DFT results

Crystal & Case & Theory & Remark & Result \\
\hline
a-In-Zn-O (cation ratio In:Zn = 2:1) & O atom (bonded to 2 In and 1 Zn; to 2 In and 2 Zn without the defect; 3.45 Å from the defect) at two interstitial H from a split H2 (charge 0; as one H on metal and a hydroxyl; the metals nearest to either H are Zn at 1.7 Å, In at 2.1 Å, In at 2.6 Å, In at 2.8 Å and In at 2.9 Å) & HSE06 on r2SCAN geometries & such values missed their lab check; a learned potential made the glass & ¹⁷O quadrupolar coupling constant C_Q 4.11 MHz \\
amorphous mixed oxide of indium, gallium and zinc in the atomic proportions 2:1:2 & O atom (bonded to 1 In, 2 Ga and 1 Zn at 1.92 to 2.35 Å), pristine structure from quench run 5 & r²SCAN & such values missed their lab check; a learned potential made the glass & ¹⁷O quadrupolar coupling constant C_Q 2.42 MHz; EFG asymmetry parameter η 0.45 \\
a-In-Ga-O (cation ratio In:Ga = 1:2) & O atom (bonded to 1 In and 3 Ga at 1.92 to 2.23 Å), pristine structure from quench run 8 & HSE06 on r2SCAN geometries & such values missed their lab check; a learned potential made the glass & ¹⁷O quadrupolar coupling constant C_Q -2.17 MHz \\
amorphous mixed oxide of indium, gallium and zinc in the atomic proportions 2:3:1 & O atom (bonded to 1 In, 2 Ga and 1 Zn at 1.89 to 2.19 Å), pristine structure from quench run 5 & r²SCAN & such values missed their lab check; a learned potential made the glass & ¹⁷O quadrupolar coupling constant C_Q 4.31 MHz; EFG asymmetry parameter η 0.40 \\
amorphous mixed oxide of indium, gallium and zinc in the atomic proportions 1:4:1 & O atom (bonded to 1 In and 2 Ga at 1.85 to 2.10 Å), pristine structure from quench run 6 & r²SCAN & such values missed their lab check; a learned potential made the glass & ¹⁷O quadrupolar coupling constant C_Q 6.18 MHz; EFG asymmetry parameter η 0.11 \\
amorphous In-Ga oxide (In:Ga = 3:1) & O atom (bonded to 3 In and 1 Ga; 3.27 Å from the defect) at an O vacancy holding one H (charge -1; as H on metal; the missing O was bonded to 4 In; nearest metals In at 1.7 Å, In at 2.3 Å, In at 2.4 Å, In at 2.7 Å and In at 3.2 Å) & r²SCAN & such values missed their lab check; a learned potential made the glass; it may ionize in a larger cell; metals trap two of the electrons, and in HSE06 such forms are almost never as stable as charge +1 & ¹⁷O quadrupolar coupling constant C_Q -3.32 MHz; EFG asymmetry parameter η 0.18 \\
a-Ga-Zn-O (cation ratio Ga:Zn = 2:1) & O atom (bonded to 1 Ga and 3 Zn at 1.87 to 2.10 Å), pristine structure from quench run 3 & r²SCAN & such values missed their lab check; a learned potential made the glass & ¹⁷O quadrupolar coupling constant C_Q -3.78 MHz; EFG asymmetry parameter η 0.62 \\
amorphous mixed oxide of indium, gallium and zinc in the atomic proportions 3:2:1 & O atom (bonded to 2 Ga and 1 Zn; 2.89 Å from the defect) at an O vacancy (charge 0; the missing O was bonded to 1 In and 2 Ga; nearest metals Ga at 1.5 Å, In at 1.9 Å, Ga at 2.2 Å, Ga at 3.4 Å and Ga at 3.5 Å) & LAK on r2SCAN geometries & such values missed their lab check; a learned potential made the glass & ¹⁷O quadrupolar coupling constant C_Q 4.99 MHz \\
amorphous mixed oxide of indium, gallium and zinc in the atomic proportions 1:3:6 & O atom (bonded to 1 Ga and 2 Zn; 2.46 Å from the defect) at an O vacancy holding one H (charge -1; as H on metal; the missing O was bonded to 1 In, 1 Ga and 2 Zn; nearest metals Zn at 1.5 Å, Ga at 1.7 Å, Zn at 2.0 Å, In at 2.6 Å and Ga at 3.5 Å) & LAK on r2SCAN geometries & such values missed their lab check; a learned potential made the glass; metals trap two of the electrons, and in HSE06 such forms are almost never as stable as charge +1 & ¹⁷O quadrupolar coupling constant C_Q 5.67 MHz \\
amorphous mixed oxide of indium, gallium and zinc in the atomic proportions 2:1:3 & O atom (bonded to 2 In and 1 Ga; 3.17 Å from the defect) at interstitial H (charge -1; as H on metal; nearest metals In at 1.9 Å, In at 2.0 Å, In at 3.0 Å, Zn at 3.5 Å and Zn at 3.6 Å) & r²SCAN & such values missed their lab check; a learned potential made the glass; usually not the lowest form at this charge; includes a lasting rearrangement of the glass & ¹⁷O quadrupolar coupling constant C_Q 4.53 MHz; EFG asymmetry parameter η 0.46 \\
amorphous Ga2O3 & O atom (bonded to 3 Ga; 3.15 Å from the defect) at an O vacancy holding one H (charge +1; as H on metal; the missing O was bonded to 3 Ga; nearest metals Ga at 1.9 Å, Ga at 2.2 Å, Ga at 2.2 Å, Ga at 3.2 Å and Ga at 3.4 Å) & r²SCAN & such values missed their lab check; a learned potential made the glass & ¹⁷O quadrupolar coupling constant C_Q 5.95 MHz; EFG asymmetry parameter η 0.51 \\
amorphous In-Ga-Zn oxide (In:Ga:Zn = 3:1:1) & O atom (bonded to 2 In, 1 Ga and 1 Zn; 3.09 Å from the defect) at interstitial H (charge -1; as a hydroxyl; nearest metals Zn at 2.6 Å, In at 2.9 Å, In at 2.9 Å, Ga at 3.0 Å and In at 3.1 Å) & r²SCAN & such values missed their lab check; a learned potential made the glass; it may ionize in a larger cell; metals trap two of the electrons, and in HSE06 such forms are almost never as stable as charge +1 & ¹⁷O quadrupolar coupling constant C_Q 2.94 MHz; EFG asymmetry parameter η 0.46 \\
a-In-Ga-O (cation ratio In:Ga = 1:5) & O atom (bonded to 1 In and 2 Ga; 3.93 Å from the defect) at an O vacancy (charge 0; the missing O was bonded to 1 In and 2 Ga; nearest metals Ga at 1.4 Å, In at 2.0 Å, Ga at 2.7 Å, Ga at 2.9 Å and Ga at 3.3 Å) & r²SCAN & such values missed their lab check; a learned potential made the glass & ¹⁷O quadrupolar coupling constant C_Q 5.84 MHz; EFG asymmetry parameter η 0.73 \\
amorphous InGaZnO$_4$ with a low mass density of 5.24 g cm⁻³ & O atom (bonded to 2 In and 2 Zn; 3.39 Å from the defect) at an O vacancy with one H 3.1 Å away (charge -1; as H on metal; the missing O was bonded to 1 In, 2 Ga and 1 Zn; the metals nearest to the vacant site are Zn at 1.6 Å, In at 2.0 Å, Ga at 2.3 Å, In at 3.2 Å and Ga at 3.4 Å) & LAK on r2SCAN geometries & such values missed their lab check; a learned potential made the glass; it may ionize in a larger cell; metals trap two of the electrons, and in HSE06 such forms are almost never as stable as charge +1 & ¹⁷O quadrupolar coupling constant C_Q 3.53 MHz \\
a-Ga-Zn-O (cation ratio Ga:Zn = 1:5) & O atom (bonded to 1 Ga and 3 Zn; 3.39 Å from the defect) at interstitial H (charge -1; as a hydroxyl; nearest metals Zn at 2.5 Å, Zn at 2.5 Å, Zn at 3.3 Å, Zn at 3.4 Å and Zn at 3.6 Å) & r²SCAN & such values missed their lab check; a learned potential made the glass; it may ionize in a larger cell; metals trap two of the electrons, and in HSE06 such forms are almost never as stable as charge +1 & ¹⁷O quadrupolar coupling constant C_Q 4.12 MHz; EFG asymmetry parameter η 0.52 \\
a-Ga-Zn-O (cation ratio Ga:Zn = 5:1) & O atom (bonded to 3 Ga at 1.84 to 1.86 Å) (the higher in coupling of 2 such), pristine structure from quench run 6 & HSE06 on r2SCAN geometries & such values missed their lab check; a learned potential made the glass & ¹⁷O quadrupolar coupling constant C_Q 6.33 MHz \\
amorphous In-Ga-Zn oxide (In:Ga:Zn = 1:2:1) & O atom (bonded to 1 In, 1 Ga and 1 Zn; 3.31 Å from the defect) at an O vacancy (charge 0; the missing O was bonded to 1 In, 1 Ga and 1 Zn; nearest metals Ga at 1.6 Å, Zn at 1.8 Å, In at 2.5 Å, Zn at 3.2 Å and Ga at 3.3 Å) & LAK on r2SCAN geometries & such values missed their lab check; a learned potential made the glass & ¹⁷O quadrupolar coupling constant C_Q 5.01 MHz \\
a-Ga-Zn-O (cation ratio Ga:Zn = 1:1) & O atom (bonded to 1 Ga and 2 Zn; 3.87 Å from the defect) at an O vacancy holding two H (charge +2; as one H on metal and a hydroxyl; the missing O was bonded to 2 Ga and 1 Zn; nearest metals Ga at 1.7 Å, Ga at 1.9 Å, Zn at 2.3 Å, Zn at 2.7 Å and Ga at 3.4 Å) & LAK on r2SCAN geometries & such values missed their lab check; a learned potential made the glass & ¹⁷O quadrupolar coupling constant C_Q 4.64 MHz \\
a-Ga-Zn-O (cation ratio Ga:Zn = 1:2) & O atom (bonded to 1 Ga and 2 Zn; 3.18 Å from the defect) at interstitial H (charge +1; as a hydroxyl; nearest metals Zn at 2.3 Å, Zn at 2.5 Å, Ga at 2.6 Å, Zn at 2.8 Å and Zn at 2.9 Å) & LAK on r2SCAN geometries & such values missed their lab check; a learned potential made the glass & ¹⁷O quadrupolar coupling constant C_Q 4.48 MHz \\
a-In-Zn-O (cation ratio In:Zn = 1:1) & O atom (bonded to 1 In and 3 Zn; 3.58 Å from the defect) at an O vacancy holding one H (charge -1; as H on metal; the missing O was bonded to 1 In and 2 Zn; nearest metals Zn at 1.7 Å, Zn at 1.9 Å, In at 2.1 Å, Zn at 3.3 Å and Zn at 3.5 Å) & HSE06 on r2SCAN geometries & such values missed their lab check; a learned potential made the glass; it may ionize in a larger cell; metals trap two of the electrons, and in HSE06 such forms are almost never as stable as charge +1 & ¹⁷O quadrupolar coupling constant C_Q -2.89 MHz \\
a-In-Ga-O (cation ratio In:Ga = 1:1) & O atom (bonded to 2 In and 1 Ga; 3.01 Å from the defect) at an O vacancy holding two H (charge +2; as one H on metal and a hydroxyl; the missing O was bonded to 2 In and 2 Ga; nearest metals Ga at 2.0 Å, In at 2.3 Å, Ga at 2.3 Å, In at 3.0 Å and In at 3.3 Å) & LAK on r2SCAN geometries & such values missed their lab check; a learned potential made the glass & ¹⁷O quadrupolar coupling constant C_Q 4.59 MHz \\
In$_2$O$_3$ (amorphous) & O atom (bonded to 4 In; 3.48 Å from the defect) at interstitial H (charge +1; as a hydroxyl; nearest metals In at 2.6 Å, In at 2.6 Å, In at 2.6 Å, In at 2.7 Å and In at 2.8 Å) & r²SCAN & such values missed their lab check; a learned potential made the glass & ¹⁷O quadrupolar coupling constant C_Q 3.18 MHz; EFG asymmetry parameter η 0.59 \\
a-In-Ga-O (cation ratio In:Ga = 2:1) & O atom (bonded to 2 In and 1 Ga; 2.70 Å from the defect) at interstitial H (charge -1; as H on metal; nearest metals Ga at 1.6 Å, In at 2.3 Å, In at 2.9 Å, In at 3.5 Å and In at 3.6 Å) & HSE06 on r2SCAN geometries & such values missed their lab check; a learned potential made the glass; usually not the lowest form at this charge; includes a lasting rearrangement of the glass & ¹⁷O quadrupolar coupling constant C_Q 5.97 MHz \\
a-In-Zn-O (cation ratio In:Zn = 5:1) & O atom (bonded to 3 In and 1 Zn; 3.27 Å from the defect) at interstitial H (charge +1; as a hydroxyl; nearest metals In at 2.5 Å, In at 2.6 Å, In at 2.7 Å, In at 2.8 Å and In at 3.2 Å) & LAK on r2SCAN geometries & such values missed their lab check; a learned potential made the glass & ¹⁷O quadrupolar coupling constant C_Q 1.30 MHz \\